DFT-r2SCAN run on MgMnS4 [P21/c] finished: largest atomic moment = 4.31 μB, magnetisation = 0.00 T, lead of parallel spins over the best other order = -61 meV per magnetic atom
r2SCAN+rVV10 run on Pb2SnF6 [P2_1/m] finished: net magnetic moment = 0.00 μB per atom
Boltzmann transport at a constant relaxation time (r2SCAN's bands fitted to HSE06's, with spin-orbit coupling) run on calcia [P6_3/mmc], temperature: 300, bands: hse06, doping: 19 finished: Seebeck coefficient with 10¹⁹ electrons per cm³ at 300 K from the bands alone = -350 μV/K, conductivity mass with 10¹⁹ electrons per cm³ at 300 K = 0.64 mₑ, complexity factor with 10¹⁹ electrons per cm³ at 300 K = 3.7, peak power factor with electrons at 300 K for 10 fs = 11.9 μW/(cm K²), peak power factor with electrons at 300 K for 10 fs along the best axis = 13.3 μW/(cm K²), ratio of the best axis's peak power factor with electrons at 300 K to the worst axis's at that doping = 1.2
r2SCAN+rVV10 run on Sb2AsS2 [C2/m] finished: mean electron effective mass = 0.22 electron masses